First-principles data

Formula; Case; Theory; Remark; Result
Nb(Hf) substitutional point defect at the 180° domain wall with (010) wall plane in FE orthorhombic Pca2_1 HfO2; defect of charge +1 at (0, 0, 0) in paraelectric parent coordinates, one per 53 Å² of Pbca-like wall, tetragonal pattern inverted, polar layers unshifted; r2SCAN+rVV10; "not checked against measurements; uncorrected for its images' field, which can attract the wall"; "binding energy of the defect to the domain wall, positive for attraction -0.004 eV; magnitude of ΔE between the domains on either side of the wall 0.000 eV"
adsorbate-free Cu(111) against model SiOCH (methylated a-SiO2, 2.8 Si-bound CH3 and 1.4 OH per square nanometre); "initial uptake of RuO4 after the inhibitor 1,2,4-triazole (100 Pa; a full layer wherever it stays), P_prec = 10 Pa"; transition-state theory on rev-vdW-DF2//r2SCAN+rVV10 (no better than guessing on published processes); "this method missed its lab check on sticking probabilities; first steps on ideal surfaces, not a film's selectivity; one patch of a glass that a learned potential made; the slab may have a lower form; this approach missed its lab check on selectivity; uptake on Cu(111) is rough; uptake on SiOCH may be too low"; "base-10 logarithm of the uptake rate on Cu(111) relative to SiOCH at 150 °C 8.2; base-10 logarithm of the uptake rate on Cu(111) relative to SiOCH at 250 °C 6.3"
amorphous 5:1:3 indium-gallium-zinc oxide; O atom (bonded to 2 In and 2 Zn at 1.98 to 2.17 Å), defect-free quenched configuration #2; r2SCAN with semicore states; "such values missed their lab check; a learned potential made the glass"; NQCC C_Q for ¹⁷O -0.75 MHz
O-precovered Rh(111) (11.9 O per nm²) with adsorbed OH; surface cell area 1.01 nm²; rev-vdW-DF2; -; "net adsorbate charge (Bader partitioning of the electron density) -0.34 e; ΔΦ_ads -0.32 eV; highest harmonic vibrational frequency of the adsorbate 3533 1/cm"
free-standing (010)-cut slab of Pbca TiO2 (brookite) containing 5 layers of metal atoms; indexing cell: 9.2 × 5.4 × 5.1 Å, adsorbates: none; r2SCAN+rVV10; not checked against measurements; "mean d(M–O_2c) at the surface 1.83 Å; ⟨q_Bader⟩ of surface O_2c -1.08 e; mean d(M–O_3c) at the surface 1.94 Å; ⟨q_Bader⟩ of surface O_3c -1.17 e"
amorphous 4:2:3 indium-gallium-zinc oxide; "O vacancy holding one H (charge 0; as H on metal; the missing O was bonded to 1 In, 1 Ga and 2 Zn; nearest metals In at 1.7 Å, In at 2.2 Å, In at 2.3 Å, Zn at 2.9 Å and Ga at 3.4 Å)"; LAK on r2SCAN geometries; "not checked against measurements; a learned potential made the glass; this form is never the stable one in HSE06"; "RMS field spread σ_B of the whole In, Ga and H EPR hyperfine pattern about its center of gravity 236.4 mT; root-mean-square width of the entire electron spin resonance spectrum arising from indium, gallium and hydrogen hyperfine interactions (neglecting the nucleus that broadens it most) 49.8 mT; spin PR (fraction of the ~170-atom supercell) 0.059"
4H-SiC; v(Si)-F(C) complex, 4H polytype, charge -2, spin 1/2, on the hexagonal site of Si and the quasi-cubic site of C, about C1 symmetry, nucleus: C with 4 Si at 1.88 to 1.92 Å, 2.91 Å from the atom with the most spin; hybrid DFT (HSE06); -; "¹³C hyperfine A-tensor eigenvalue closest to zero 15.5 MHz; intermediate-magnitude principal value of the ¹³C hyperfine tensor 15.8 MHz; largest-magnitude principal component of the carbon-13 HFC tensor 26.9 MHz; core-polarization contribution to the ¹³C isotropic hyperfine coupling constant -3.53 MHz"
RP-type layered perovskite Sr2TiO4; (001) film clamped to the lattice of SrRuO3, space group I4/mmm, the ideal Ruddlesden-Popper cell's axes a ≤ b, single domain at 0 K and fixed strain; r2SCAN+rVV10 with PBEsol's Born charges and ε∞; this method missed its lab check; "out-of-plane dielectric constant between fields of ±1 MV/cm 18.0; electric-field-induced polarisation normal to the film plane at 1 MV/cm 1.51 μC/cm²; stored energy density at an out-of-plane field of 1 MV/cm 0.75 J/cm³"